Simulation summary

## hydroxylated (101) face of α-cristobalite (SiO2) bearing 4.9 Q³ silanols per nm², etch step (*O)3Sn(OH) + HCl(g) → (*O)3SnCl + H2O(g) (HCl replacing OH; Sn in place of the reacting Si atom), A_cell = 1.63 nm²
HSE06-D3(BJ)//r²SCAN+rVV10 results
calculated electronic band gap of the thin slab prior to the step, with surface states included: 6.24 eV
E_HOMO (slab, before reaction, vs. vacuum): -9.16 eV
pre-reaction lowest unoccupied energy level of the slab with respect to vacuum: -2.92 eV
calculated Eg (thin slab with surface states, after the step, any gaseous product desorbed): 6.14 eV
top of the slab's occupied states relative to vacuum at the end of the step, with any evolved gas removed: -9.02 eV
vacuum-referenced energy of the slab's lowest unoccupied state after reaction and desorption of any volatile product: -2.88 eV

## Si(100)-(2×1), with one NH2 and one H on each dimer, and every NH2 on the same side of the row, reaction NH2* + aniline → NHPh* + NH3 (surface group's replacement), 1.18 nm² cell
HSE06-D3(BJ)//r²SCAN+rVV10 results
remark: its k-points omit Γ, so the gap may be too wide
calculated thin-slab band gap with surface states for the starting surface: 1.96 eV
pre-reaction HOMO level of the slab relative to E_vac: -4.82 eV
lowest unoccupied energy level of the starting slab with respect to vacuum: -2.85 eV
calculated HOMO–LUMO gap of the thin slab at the TS (including surface states): 1.83 eV
calculated thin-slab Eg including surface states after reaction and desorption of any gaseous byproduct: 1.99 eV
top of the slab's occupied states referenced to vacuum after the step once any gaseous product has left: -4.89 eV